Au3InBi2 [Cmcm] by r²SCAN+rVV10 (remark: metallic, and in good metals electrons carry most of the heat) => bulk over shear modulus 4.43, longitudinal sound speed 2.99 km/s, transverse sound speed 1.25 km/s, mean sound speed 1.41 km/s, Debye temperature 145 K, minimum lattice thermal conductivity 0.37 W/(m K)